Simulation summary

(101)-oriented α-cristobalite SiO2 with a single-silanol surface concentration of 4.9 × 10¹⁴ cm⁻², C atom (in a molecule with no bond to the surface; bonded to H and 2 N) of intact adsorbed imidazole, coverage 0.61 per nm²
functional: HSE06 ΔSCF on r2SCAN+rVV10 geometries
remark: its lab check passed, but had no case like this
C 1s XPS binding energy referred to the vacuum level of the surface before adsorption and calibrated to a single measured peak: 291.91 eV